First-principles data

Al₂InScN₄ (P4̄m2) by SevenNet-0 (machine-learned potential) => V/N 12.9 Å3/atom